Computed values

Compound	Space group	Functional	Calculated E_g [eV]
Ni3Th3Sb4	I-43d, no. 220	TASK	1.04